{"formula": "tetragonal Cs2NbSBr5", "sg": "I4mm", "xc": "r2SCAN+rVV10", "mean Bader basin volume V_Bader of Cs [Å^3]": 36.2, "mean Bader basin volume V_Bader of Nb [Å^3]": 12.4, "mean Bader basin volume V_Bader of S [Å^3]": 33.4, "mean Bader basin volume V_Bader of Br [Å^3]": 36.1}